Simulation summary

compound	symmetry	case	theory	result
Sc$_5$HfN$_5$	C2/m	at 9 GPa	mBEEF	DOS within ~0.4 eV of E$_F$ 0.269 states/eV per atom
Ta$_2$MnCuPt$_{12}$	I4/mmm	(001) biaxial strain, ε = -0.5%	PBEsol	DOS within ~0.4 eV of E$_F$ 0.616 states/eV per atom; electron spin polarization in an energy window around E$_F$ 11.75 %; largest atomic spin magnetic moment 3.841 μB; strain energy 0.732 meV per atom; mean in-plane stress (negative in compression) -1.706 GPa
TiMoGe	Pnma	+2% uniaxial deformation along [010]	rev-vdW-DF2	DOS within ~0.4 eV of E$_F$ 0.561 states/eV per atom
V$_2$MoSe$_6$	P1	ordered variant in P1	rVV10	DOS within ~0.4 eV of E$_F$ 0.529 states/eV per atom; configurational energy (C2/m ordering taken as zero) 2.029 meV per atom
AuSnSb	P4$_2$22	-	HSE06	DOS within ~0.4 eV of E$_F$ 0.332 states/eV per atom
C12H12Cl4AuN2	P-1	at 2 GPa	LDA	DOS within ~0.4 eV of E$_F$ 0.107 states/eV per atom
Hf3VS8	R-3m	-	PBEsol	DOS within ~0.4 eV of E$_F$ 0.335 states/eV per atom; electron spin polarization in an energy window around E$_F$ 74.60 %; largest atomic spin magnetic moment 0.996 μB
GeIn4STe6	P-3m1	on the lattice of GeBi4STe6	rev-vdW-DF2	DOS within ~0.4 eV of E$_F$ 0.424 states/eV per atom
Zr$_4$HfTaMo$_2$C$_8$	C2/m	(001) biaxial strain, ε = -1%	BEEF-vdW	DOS within ~0.4 eV of E$_F$ 0.341 states/eV per atom
NbCo$_2$	P6$_3$/mmc	-1% uniaxial deformation along [0001]	HSE06	DOS within ~0.4 eV of E$_F$ 0.451 states/eV per atom; electron spin polarization in an energy window around E$_F$ 6.67 %; largest atomic spin magnetic moment 2.196 μB
Mo$_3$VSe$_4$Te$_4$	Pm	-1.5% uniaxial deformation along [010]	rev-vdW-DF2	DOS within ~0.4 eV of E$_F$ 0.412 states/eV per atom; strain energy 1.856 meV per atom; uniaxial stress σ (positive in tension) -1.635 GPa
InAu$_2$Sb	Pm	-	WC	DOS within ~0.4 eV of E$_F$ 0.399 states/eV per atom
W$_2$S	C2/m	keeping the W$_2$Se lattice	MVS	DOS within ~0.4 eV of E$_F$ 0.502 states/eV per atom
CsUZrTe$_5$	Pmma	sheared by +0.75% between the [001] and [010] axes	TM	DOS within ~0.4 eV of E$_F$ 0.578 states/eV per atom; electron spin polarization in an energy window around E$_F$ 51.37 %; largest atomic spin magnetic moment 2.013 μB
Ni5AuCu4Bi2	Cm	-	r2SCAN	DOS within ~0.4 eV of E$_F$ 0.588 states/eV per atom
Mn$_6$CoPtNi$_4$	Amm2	-	r2SCAN	DOS within ~0.4 eV of E$_F$ 0.330 states/eV per atom; electron spin polarization in an energy window around E$_F$ -7.23 %; largest atomic spin magnetic moment 3.899 μB